Simulation summary

- ordered Sc$_{0.25}$Ga$_{0.5}$Al$_{0.25}$N (Amm2): GW (G0W0 from r²SCAN) calculated direct band gap 4.061 eV
- TaIrAl (I4mm): rev-vdW-DF2 calculated bandgap 0.00 eV
- HfPdAgAl (F$\bar{4}$3m): DFT (PBEsol) formation energy per atom -0.50 eV per atom
- InBNP (P3m1), under an applied pressure of 7.5 GPa: DFT (r2SCAN) (remark: without LO-TO splitting) ω$_{max}$(Γ) 958 cm⁻¹